OH⁻-induced Si-H bond rupture in the SiH(GeH3)2-H cluster of SiGe, with N(CH3)4⁺, in water, 3 extra explicit H2O, [preassociated etchant] = 1 M, associative alternative to the lowest-energy path found / ωB97M-V/SMD//B3LYP-D4 (remark: this method missed its lab check) / maximum Gibbs energy rise from the reactants or any minimum to a later transition state at 25 °C: 74.9 kJ/mol
the aqueous cleavage of the Si-C bond of Si(OH)F2-CH2SiH3 (a cluster model of SiC or SiCO) by two HF, 3 further explicit waters, etchant at 1 mol/L, its parts already together, associative path / r2SCAN-D4/SMD//B3LYP-D4 (remark: this method missed its lab check; B3LYP-D4 and ωB97M-V disagree, so the saddle may be misplaced) / maximum Gibbs energy rise from the reactants or any minimum to a later transition state at 25 °C: 120.6 kJ/mol / log10 of the pseudo-first-order Eyring rate constant per bond in s⁻¹ at 25 °C and 1 mol/L preassociated etchant: -8.3
cleavage of Ge-O in GeH(SiH3)2-OH by OH⁻ in water, GeH(SiH3)2-OH being a cluster model of SiGe, 3 added explicit waters, c(etchant) = 1 mol/L, along the associative path / ωB97M-V/C-PCM//B3LYP-D4 (remark: this method missed its lab check) / maximum Gibbs energy rise from the reactants or any minimum to a later transition state at 25 °C: 33.4 kJ/mol / common logarithm of the transition-state theory (TST) rate per bond per second in 1 molar etchant at 25 °C: 6.9
Si–H bond cleavage in the silicon cluster model Si(SiH3)3-H by OH⁻ in aqueous solution, etchant 1 mol dm⁻³, 1 additional explicit solvent water, associative mechanism / ωB97M-V/C-PCM//B3LYP-D4 (remark: this method missed its lab check; with so few waters the barrier may be far off) / maximum Gibbs energy rise from the reactants or any minimum to a later transition state at 25 °C: 45.6 kJ/mol / common logarithm of the transition-state theory (TST) rate per bond per second in 1 molar etchant at 25 °C: 4.8
Si–Ge bond oxidation by aqueous H2O2/HF in the Si(GeH3)3-GeH3 cluster model of SiGe, 3 extra waters included explicitly, relative to the preassociated etchant at 1 M, single-step oxidation path / r2SCAN-D4/SMD//B3LYP-D4 (remark: this method missed its lab check; ωB97M-V's barriers for Ge and SiGe are far above those from measured etch rates) / maximum Gibbs energy rise from the reactants or any minimum to a later transition state at 25 °C: 100.1 kJ/mol / log10 of the pseudo-first-order Eyring rate constant per bond in s⁻¹ at 25 °C and 1 mol/L preassociated etchant: -4.7
HF2⁻ attack on a ScCl2(H2O)-OSc(OH)2(H2O) cluster representing Sc2O3 with Sc–O bond rupture in aqueous medium, 3 additional explicit waters, etchant concentration 1 mol/L, via initial coordination of the entering group to the metal / LC-ωPBE-D3(BJ)/SMD//B3LYP-D4 (remark: this method missed its lab check; the metal has fewer neighbors than in many solids, so may react far more easily than its film; the metal may hold too few waters; ωB97M-V's barriers on metals are below measured ones; forms with a further bridge, which can be much lower, were left out) / maximum Gibbs energy rise from the reactants or any minimum to a later transition state at 25 °C: 50.4 kJ/mol / common logarithm of the transition-state theory (TST) rate per bond per second in 1 molar etchant at 25 °C: 4.0
H3O⁺-mediated Ge–Si bond hydrolysis in GeH(SiH3)(OH)–SiH3 (SiGe cluster model) in aqueous solution, 3 extra explicit H2O, [etchant] = 1 M, direct route, no adduct / ωB97M-V/SMD//B3LYP-D4 (remark: this method missed its lab check; a structure keeps a stray imaginary mode; probably too high, as the hydronium must stay beside the bond; ωB97M-V's barriers for Ge and SiGe are far above those from measured etch rates) / maximum Gibbs energy rise from the reactants or any minimum to a later transition state at 25 °C: 184.6 kJ/mol / common logarithm of the transition-state theory (TST) rate per bond per second in 1 molar etchant at 25 °C: -19.5 / Eyring log(k2/M⁻¹ s⁻¹) per bond at 25 °C and infinite dilution: -19.5
the aqueous cleavage of the Si-N bond of Si(NH2)2(OH)-NHSiH3 (a cluster model of silicon nitride) by HF, 4 further explicit waters, etchant at 1 mol/L, associative path / ωB97M-V/SMD//B3LYP-D4 (remark: this method missed its lab check; probably overstates the barrier, as another protonated group would leave first; ωB97M-V's Si-N barriers are far below those from measured etch rates) / maximum Gibbs energy rise from the reactants or any minimum to a later transition state at 25 °C: 57.1 kJ/mol / common logarithm of the transition-state theory (TST) rate per bond per second in 1 molar etchant at 25 °C: 2.8